Within r2SCAN+U, MoCrO<sub>3</sub> [R-3] is found to have a bulk modulus B<sub>0</sub> of 214 GPa.
Al<sub>2</sub>AuIr<sub>2</sub>CoTi<sub>2</sub> [P-4m2] was studied in r²SCAN, where its Fermi-level density of states equals 0.52 per eV per atom.
Within r²SCAN, AlAg<sub>2</sub>CaF<sub>8</sub> [P2/m] is found to have a formation enthalpy of -2.8 eV per atom.
Within r²SCAN, Pt<sub>8</sub>LaSr<sub>3</sub> [R3m] is found to have a colour parameter L* of 81, a colour parameter a* of -2, a CIE b* of 13 and a C*<sub>ab</sub> of 13.